Computed values

HSE06 predicts that a (100)-oriented surface of Zr4NbN4 (space group #87) (film thickness 14.1 Å) (remark: doubtful: it includes the strain energy of another functional's geometry) has a surface energy of 2.16 J m-2.
WC predicts that a Li atom occupying a Cu lattice site (LiCu) (6-fold site) in Ni3Cu3S8 (space group #166) (1/6 substitution) has a DOS within ~0.4 eV of EF of 0.642 states/eV per atom.
AM05 predicts that a Sb atom occupying a Te lattice site (SbTe) (next to 2 Cd and 2 Mg) in ordered Mg0.75Cd0.25Te (space group #115) (1/16 substitution) (remark: doubtful: it includes the strain energy of another functional's geometry) has a substitution energy E_sub of 1.97 eV.
SCAN predicts that a neutral Se vacancy (VSe) (next to 1 Ga and 3 Rh) in a sheet of RhGaSe3 (cell size N_atoms = 20) (remark: doubtful) has a VBM depth below vacuum of 5.33 eV.
r2SCAN predicts that a (001)-oriented surface of SrPt4Ga2 (space group #136) (film thickness 8.0 Å) has a surface energy of 1.48 J m-2.
optB88-vdW predicts that a sheet of SnPtSe4 (space group C2/m) (1 layer) has a conduction band minimum below the vacuum level of 4.76 eV.
HSE06 gives a (001)-oriented surface of HfPd8Al2 (space group #71) (film thickness 18.2 Å) a computed bandgap energy of 0.00 eV.
HISS predicts that Hf3Zr3CN3 (space group Cm) has a DOS within ~0.4 eV of EF of 0.325 states/eV per atom.